First-principles data

compound & system & method & remark & log10 θeq of the intact molecule at 250 °C, neglecting reactions \\
\hline
amorphous SiO2 with 4.1 OH per nm² & dichlorobis(cyclopentadienyl)hafnium adsorbed on a full inhibitor layer of acetic acid (bound by AcOH + OH* → C2H3O2* + H2O; 3.4 per nm²), less one molecule per cell,, 1.45 nm² cell, gas at 10 Pa & transition-state theory on ωB97M-V//r²SCAN+rVV10 & not checked against measurements; one patch of a glass that a learned potential made; the slab has a lower form; with estimated vibrations & -4.4 \\